First-principles data

Formula & Case & Theory & Remark & Result \\
\hline
crystalline InGaZnO₄ (R3m) at a substitutional Nb doping level of 3.1×10²¹/cm³ (Zn-site fraction 25%) & crystal with Ga and Zn in separate layers, periodic array of neutral dopants, at the undoped r2SCAN lattice, no spin-orbit coupling & DFT (r2SCAN) & not checked against measurements & total moment μ_tot per dopant 2.01 μ_B; Nb magnetic moment 1.49 μ_B; spin magnetic moment on the atoms coordinating Nb 0.07 μ_B \\
1.0×10²¹ cm⁻³ Bi-doped SiC (polytype 4H, P63mc, Si-site dopant fraction 2.08%) & periodic array of neutral dopants, site beside 4 C (quasi-cubic), at the undoped r2SCAN lattice, site symmetry 3m, no spin-orbit coupling & HSE06 on r2SCAN geometries & not checked against measurements; another form is close in energy, and other methods may prefer it & total moment μ_tot per dopant 0.57 μ_B; Bi magnetic moment 0.10 μ_B; spin magnetic moment on the atoms coordinating Bi 0.22 μ_B \\
2H-MoTe₂:As (P63/mmc, [As] = 5.4×10²⁰ cm⁻³, 2.08% of Te sites) & bulk layered crystal, periodic array of neutral dopants, at the undoped r2SCAN+rVV10 lattice, no spin-orbit coupling & LAK on r2SCAN+rVV10 geometries & not checked against measurements & total moment μ_tot per dopant 0.45 μ_B; As magnetic moment 0.04 μ_B; spin magnetic moment on the atoms coordinating As 0.17 μ_B \\
GaN (space group P63mc) with 1.39% Cd occupancy of the Ga sites (6.1×10²⁰ Cd atoms per cm³) & periodic array of neutral dopants, at the undoped r2SCAN lattice, no spin-orbit coupling & DFT (r2SCAN) & not checked against measurements; its carriers are neither clearly free nor bound & total moment μ_tot per dopant 0.58 μ_B; Cd magnetic moment 0.03 μ_B; spin magnetic moment on the atoms coordinating Cd 0.20 μ_B \\
1.3×10²¹ cm⁻³ Bi-doped SiC (polytype 4H, P63mc, C-site dopant fraction 2.78%) & periodic array of neutral dopants, site beside 4 Si (hexagonal), at the undoped r2SCAN lattice, site symmetry 3m, no spin-orbit coupling & LAK on r2SCAN geometries & not checked against measurements; another form is close in energy, and other methods may prefer it; its carriers are neither clearly free nor bound & total moment μ_tot per dopant 0.96 μ_B; Bi magnetic moment 0.00 μ_B; spin magnetic moment on the atoms coordinating Bi 0.12 μ_B \\
GaN (space group P63mc) with 2.08% Cd occupancy of the Ga sites (9.2×10²⁰ Cd atoms per cm³) & periodic array of neutral dopants, at the undoped r2SCAN lattice, no spin-orbit coupling & DFT (r2SCAN) & not checked against measurements & total moment μ_tot per dopant 0.54 μ_B; Cd magnetic moment 0.02 μ_B; spin magnetic moment on the atoms coordinating Cd 0.19 μ_B \\
2H-MoTe₂:Re (P63/mmc, [Re] = 5.4×10²⁰ cm⁻³, 4.17% of Mo sites) & bulk layered crystal, periodic array of neutral dopants, at the undoped r2SCAN+rVV10 lattice, site symmetry mm2, no spin-orbit coupling & LAK on r2SCAN+rVV10 geometries & not checked against measurements; another form is close in energy, and other methods may prefer it & total moment μ_tot per dopant 1 μ_B; Re magnetic moment 0.73 μ_B; spin magnetic moment on the atoms coordinating Re -0.06 μ_B \\
hexagonal MoTe₂ (2H, P63/mmc) with 12.5% Nb occupancy of the Mo site (1.6×10²¹ Nb atoms/cm³) & bulk layered crystal, periodic array of neutral dopants, at the undoped r2SCAN+rVV10 lattice, no spin-orbit coupling & HSE06 on r2SCAN+rVV10 geometries & not checked against measurements & total moment μ_tot per dopant 0.32 μ_B; Nb magnetic moment 0.02 μ_B; spin magnetic moment on the atoms coordinating Nb 0.02 μ_B \\
InGaZnO₄ (space group R3m) with 6.25% W substitution on the In sublattice (7.7×10²⁰ cm⁻³) & crystal with Ga and Zn in separate layers, periodic array of neutral dopants, at the undoped r2SCAN lattice, site symmetry 3m, no spin-orbit coupling & TASK on r2SCAN geometries & not checked against measurements; dopant states pin the Fermi level, so the carrier count is an estimate & total moment μ_tot per dopant 2.82 μ_B; W magnetic moment 2.22 μ_B; spin magnetic moment on the atoms coordinating W -0.12 μ_B \\
Ga-substituted 3C-SiC (F-43m, 0.926% of the C sublattice, dopant concentration 4.5×10²⁰ cm⁻³) & periodic array of neutral dopants, at the undoped r2SCAN lattice, no spin-orbit coupling & DFT (r2SCAN) & not checked against measurements & total moment μ_tot per dopant 1 μ_B; Ga magnetic moment 0.22 μ_B; spin magnetic moment on the atoms coordinating Ga 0.16 μ_B \\